At the r2SCAN+rVV10 level, ZrSnSe3 [Pnma] shows an electron density-of-states effective mass of 3.1 m₀, a N_C (300 K) of 1.4e+20 cm^-3, an energy separation between the two lowest conduction bands of 0.00 eV, a m_h of 0.69 m₀, an effective hole mass for density of states calculations of 1.2 m₀ and an effective density of states in the valence band at 300 K of 3.2e+19 cm^-3.

At the r2SCAN+rVV10 level, orthorhombic BaLiPuTe₃ [Cmcm, no. 63] shows an electron density-of-states effective mass of 18 m₀, a N_C (300 K) of 1.9e+21 cm^-3, an energy of the next same-spin conduction band above the lowest conduction band of 0.00 eV, a m_h of 0.85 m₀, an effective hole mass for density of states calculations of 0.91 m₀ and an effective density of states in the valence band at 300 K of 2.2e+19 cm^-3.

At the r2SCAN+U level, monoclinic BiFO₃V [P2₁/c, no. 14] shows an electron density-of-states effective mass of 5.7 m₀, a N_C (300 K) of 3.4e+20 cm^-3, an energy of the next same-spin conduction band above the lowest conduction band of 0.00 eV, an energy of the opposite-spin conduction band minimum above the CBM of 0.71 eV, a m_h of 17 m₀ and an effective hole mass for density of states calculations of 14 m₀.

According to r2SCAN meta-GGA, monoclinic Y(CH₃ON)₂(HCO₂)₃ [C2, no. 5] has an electron density-of-states effective mass of 11 m₀, a N_C (300 K) of 8.7e+20 cm^-3, an energy separation between the two lowest conduction bands of 0.05 eV, a m_h of 5.1 m₀, an effective hole mass for density of states calculations of 5.2 m₀ and an effective density of states in the valence band at 300 K of 3e+20 cm^-3.

At the r2SCAN meta-GGA level, monoclinic F₅NaRh [C2/c, no. 15] shows an electron density-of-states effective mass of 23 m₀, a N_C (300 K) of 2.8e+21 cm^-3, an energy of the next same-spin conduction band above the lowest conduction band of 0.57 eV, a m_h of 9.3 m₀, an effective hole mass for density of states calculations of 19 m₀ and an effective density of states in the valence band at 300 K of 2.1e+21 cm^-3.

According to r2SCAN meta-GGA, monoclinic NaO₅PZr [C2/c, no. 15] has an electron density-of-states effective mass of 2.2 m₀, a N_C (300 K) of 8.2e+19 cm^-3, an energy separation between the two lowest conduction bands of 0.16 eV, a m_h of 0.91 m₀, an effective hole mass for density of states calculations of 9.3 m₀ and an effective density of states in the valence band at 300 K of 7.1e+20 cm^-3.

At the r2SCAN+rVV10 level, monoclinic K₄S₇V₂ [C2/m, no. 12] shows an electron density-of-states effective mass of 6.2 m₀, a N_C (300 K) of 3.9e+20 cm^-3, an energy separation between the two lowest conduction bands of 0.00 eV, a m_h of 0.73 m₀, an effective hole mass for density of states calculations of 1.1 m₀ and an effective density of states in the valence band at 300 K of 2.8e+19 cm^-3.

According to r2SCAN+rVV10, rhombohedral Br₆LiNa₂Sc [R3, no. 146] has an electron density-of-states effective mass of 14 m₀, a N_C (300 K) of 1.3e+21 cm^-3, an energy separation between the two lowest conduction bands of 0.00 eV, a m_h of 2.0 m₀, an effective hole mass for density of states calculations of 2.4 m₀ and an effective density of states in the valence band at 300 K of 9.1e+19 cm^-3.

According to r2SCAN meta-GGA, tetragonal ClNa₃O₄W [P4/nmm, no. 129] has an electron density-of-states effective mass of 0.71 m₀, a N_C (300 K) of 1.5e+19 cm^-3, an energy separation between the two lowest conduction bands of 0.22 eV, a m_h of 17 m₀, an effective hole mass for density of states calculations of 27 m₀ and an effective density of states in the valence band at 300 K of 3.5e+21 cm^-3.

At the r2SCAN meta-GGA level, hexagonal LuO₃Y [P6₃/mmc, no. 194] shows an electron density-of-states effective mass of 0.45 m₀, a N_C (300 K) of 7.6e+18 cm^-3, an energy separation between the two lowest conduction bands of 0.43 eV, a m_h of 1.5 m₀, an effective hole mass for density of states calculations of 1.6 m₀ and an effective density of states in the valence band at 300 K of 5.3e+19 cm^-3.

According to r2SCAN meta-GGA, orthorhombic calcium dichloride [Pbca, no. 61] has an electron density-of-states effective mass of 5.6 m₀, a N_C (300 K) of 3.4e+20 cm^-3, an energy separation between the two lowest conduction bands of 0.00 eV, a m_h of 6.8 m₀, an effective hole mass for density of states calculations of 12 m₀ and an effective density of states in the valence band at 300 K of 1e+21 cm^-3.

At the r2SCAN+rVV10 level, triclinic C₂₂H₁₈Cl₂N₂Pd [P-1, no. 2] shows an electron density-of-states effective mass of 14 m₀, a N_C (300 K) of 1.4e+21 cm^-3, an energy separation between the two lowest conduction bands of 0.17 eV, a m_h of 19 m₀, an effective hole mass for density of states calculations of 13 m₀ and an effective density of states in the valence band at 300 K of 1.2e+21 cm^-3.

At the r2SCAN+rVV10 level, monoclinic Br₆LiSc₂ [C2/c, no. 15] shows an electron density-of-states effective mass of 3.2 m₀, a N_C (300 K) of 1.5e+20 cm^-3, an energy of the next same-spin conduction band above the lowest conduction band of 0.06 eV, a m_h of 12 m₀, an effective hole mass for density of states calculations of 15 m₀ and an effective density of states in the valence band at 300 K of 1.5e+21 cm^-3.

At the r2SCAN meta-GGA level, monoclinic Na₂PuS₄Sb [P2/m, no. 10] shows an electron density-of-states effective mass of 10 m₀, a N_C (300 K) of 8.3e+20 cm^-3, an energy of the next same-spin conduction band above the lowest conduction band of 0.00 eV, a m_h of 11 m₀, an effective hole mass for density of states calculations of 5.3 m₀ and an effective density of states in the valence band at 300 K of 3e+20 cm^-3.

At the r2SCAN+rVV10 level, cubic AsBa₃N [Pm-3m, no. 221] shows an electron density-of-states effective mass of 0.53 m₀, a N_C (300 K) of 9.6e+18 cm^-3, an energy separation between the two lowest conduction bands of 0.00 eV, a m_h of 0.57 m₀, an effective hole mass for density of states calculations of 1.3 m₀ and an effective density of states in the valence band at 300 K of 3.6e+19 cm^-3.

According to r2SCAN meta-GGA, monoclinic LaO₄Rb₂Sm [P2/m, no. 10] has an electron density-of-states effective mass of 0.89 m₀, a N_C (300 K) of 2.1e+19 cm^-3, an energy separation between the two lowest conduction bands of 0.06 eV, a m_h of 1.5 m₀, an effective hole mass for density of states calculations of 1.6 m₀ and an effective density of states in the valence band at 300 K of 4.9e+19 cm^-3.

At the r2SCAN meta-GGA level, tetragonal O₂₅Ta₉V [I-4, no. 82] shows an electron density-of-states effective mass of 4.1 m₀, a N_C (300 K) of 2.1e+20 cm^-3, an energy separation between the two lowest conduction bands of 0.19 eV, a m_h of 6.7 m₀, an effective hole mass for density of states calculations of 6.1 m₀ and an effective density of states in the valence band at 300 K of 3.7e+20 cm^-3.

At the r2SCAN meta-GGA level, cubic BaNbO₆SrY [F-43m, no. 216] shows an electron density-of-states effective mass of 3.8 m₀, a N_C (300 K) of 1.9e+20 cm^-3, an energy separation between the two lowest conduction bands of 0.00 eV, a m_h of 2.1 m₀, an effective hole mass for density of states calculations of 6.6 m₀ and an effective density of states in the valence band at 300 K of 4.3e+20 cm^-3.

At the r2SCAN meta-GGA level, cubic Ba₄Cu₃O₉Sn [Pm-3n, no. 223] shows an electron density-of-states effective mass of 0.71 m₀, a N_C (300 K) of 1.5e+19 cm^-3, an energy of the next same-spin conduction band above the lowest conduction band of 1.24 eV, a m_h of 1.1 m₀, an effective hole mass for density of states calculations of 2.5 m₀ and an effective density of states in the valence band at 300 K of 1e+20 cm^-3.

At the r2SCAN+U level, LiMgWF6 [P-31c] shows an electron density-of-states effective mass of 0.62 m₀, a N_C (300 K) of 1.2e+19 cm^-3, an energy of the next same-spin conduction band above the lowest conduction band of 0.94 eV, a m_h of 19 m₀, an effective hole mass for density of states calculations of 21 m₀ and an effective density of states in the valence band at 300 K of 2.4e+21 cm^-3.

According to r2SCAN+U+rVV10, triclinic CrSO₄·5H₂O [P-1, no. 2] has an electron density-of-states effective mass of 12 m₀, a N_C (300 K) of 1.1e+21 cm^-3, an energy of the next same-spin conduction band above the lowest conduction band of 0.07 eV, an energy of the opposite-spin conduction band minimum above the CBM of 0.33 eV, an effective hole mass for density of states calculations of 15 m₀ and an effective density of states in the valence band at 300 K of 1.5e+21 cm^-3.

According to r2SCAN meta-GGA, TlUVO6 [C2] has an electron density-of-states effective mass of 41 m₀, a N_C (300 K) of 6.7e+21 cm^-3, an energy separation between the two lowest conduction bands of 0.02 eV, a m_h of 3.1 m₀, an effective hole mass for density of states calculations of 5.2 m₀ and an effective density of states in the valence band at 300 K of 3e+20 cm^-3.

According to r2SCAN+rVV10, 4H-stannic selenide has an electron density-of-states effective mass of 0.70 m₀, a N_C (300 K) of 1.5e+19 cm^-3, an energy separation between the two lowest conduction bands of 0.40 eV, a m_h of 1.4 m₀, an effective hole mass for density of states calculations of 6.2 m₀ and an effective density of states in the valence band at 300 K of 3.9e+20 cm^-3.

According to r2SCAN meta-GGA, monoclinic O₆Pb₂TaY [C2/m, no. 12] has an electron density-of-states effective mass of 0.37 m₀, a N_C (300 K) of 5.7e+18 cm^-3, an energy separation between the two lowest conduction bands of 1.31 eV, a m_h of 0.92 m₀, an effective hole mass for density of states calculations of 1.4 m₀ and an effective density of states in the valence band at 300 K of 4.1e+19 cm^-3.

According to r2SCAN+U, triclinic Na₂Ni₅O₁₀ [P-1, no. 2] has an electron density-of-states effective mass of 8.3 m₀, a N_C (300 K) of 6e+20 cm^-3, an energy of the next same-spin conduction band above the lowest conduction band of 0.00 eV, a m_h of 15 m₀, an effective hole mass for density of states calculations of 14 m₀ and an effective density of states in the valence band at 300 K of 1.3e+21 cm^-3.

At the r2SCAN+rVV10 level, monoclinic Cl₆CsPuSn [C2, no. 5] shows an electron density-of-states effective mass of 22 m₀, a N_C (300 K) of 2.6e+21 cm^-3, an energy of the next same-spin conduction band above the lowest conduction band of 0.00 eV, an energy of the opposite-spin conduction band minimum above the CBM of 1.61 eV, an effective hole mass for density of states calculations of 23 m₀ and an effective density of states in the valence band at 300 K of 2.7e+21 cm^-3.

At the r2SCAN+rVV10 level, monoclinic CsFeLaS₃ [P2₁/m, no. 11] shows an electron density-of-states effective mass of 14 m₀, a N_C (300 K) of 1.3e+21 cm^-3, an energy of the next same-spin conduction band above the lowest conduction band of 0.31 eV, a m_h of 9.4 m₀, an effective hole mass for density of states calculations of 8.2 m₀ and an effective density of states in the valence band at 300 K of 5.9e+20 cm^-3.

At the r2SCAN+rVV10 level, rhombohedral Ag₃Br₈MgRb₃ [R-3m, no. 166] shows an electron density-of-states effective mass of 0.33 m₀, a N_C (300 K) of 4.7e+18 cm^-3, an energy separation between the two lowest conduction bands of 1.42 eV, a m_h of 2.7 m₀, an effective hole mass for density of states calculations of 7.5 m₀ and an effective density of states in the valence band at 300 K of 5.1e+20 cm^-3.

According to r2SCAN+rVV10, rhombohedral C₃H₉AlO₉ [R-3, no. 148] has an electron density-of-states effective mass of 5.0 m₀, a N_C (300 K) of 2.8e+20 cm^-3, an energy separation between the two lowest conduction bands of 0.08 eV, a m_h of 12 m₀, an effective hole mass for density of states calculations of 15 m₀ and an effective density of states in the valence band at 300 K of 1.5e+21 cm^-3.

At the r2SCAN meta-GGA level, orthorhombic BeO₄Rb₂Si [Fddd, no. 70] shows an electron density-of-states effective mass of 0.45 m₀, a N_C (300 K) of 7.5e+18 cm^-3, an energy separation between the two lowest conduction bands of 1.50 eV, a m_h of 4.5 m₀, an effective hole mass for density of states calculations of 8.7 m₀ and an effective density of states in the valence band at 300 K of 6.5e+20 cm^-3.

At the r2SCAN+rVV10 level, monoclinic Cs₃LaTb₂Te₆ [C2/m, no. 12] shows an electron density-of-states effective mass of 1.2 m₀, a N_C (300 K) of 3.5e+19 cm^-3, an energy separation between the two lowest conduction bands of 0.25 eV, a m_h of 0.62 m₀, an effective hole mass for density of states calculations of 1.2 m₀ and an effective density of states in the valence band at 300 K of 3.3e+19 cm^-3.

At the r2SCAN meta-GGA level, orthorhombic CrN₃Na₃ [Cmc2₁, no. 36] shows an electron density-of-states effective mass of 2.1 m₀, a N_C (300 K) of 7.5e+19 cm^-3, an energy separation between the two lowest conduction bands of 1.15 eV, a m_h of 3.0 m₀, an effective hole mass for density of states calculations of 6.2 m₀ and an effective density of states in the valence band at 300 K of 3.9e+20 cm^-3.